- (116) LiBaGaP2 surface (I-4m2): DFT-r2SCAN IP 4.11 eV
- Sn2SbSe (R-3m): r²SCAN+rVV10 a-axis plasma frequency 6.39 eV, intraband plasma frequency for b-axis polarisation 6.39 eV, Drude plasma frequency for E ∥ c 6.10 eV, max. eigenvalue of the ωp tensor 6.39 eV